DFT results

the aqueous cleavage of the Si-Ge bond of Si(GeH3)(OH)2-GeH3 (a cluster model of SiGe) by water, no further explicit waters, etchant at 1 mol/L, direct path with no adduct
functional: PBE0-D3(BJ)/SMD//B3LYP-D4
remark: this method missed its lab check
ΔG(separated reactants → reactant complex) at 25 °C: 3.0 kJ mol⁻¹
Gibbs energy of activation Δ‡G at 25 °C referenced to the separated reactants (Si–O bond making, Si–Ge bond breaking, hydrogen transfer): 128.1 kJ mol⁻¹
Gibbs free energy change from the separated reactants to the product complex at 25 °C: -74.5 kJ mol⁻¹

HfN in Fm-3m, isolated [100] wire in vacuum, 1.02 nm in diameter,, 32 atoms/cell, cell formula Hf16N16
functional: PBEsol on rescaled r2SCAN geometries
DOS at EF: 0.737 states/(eV atom)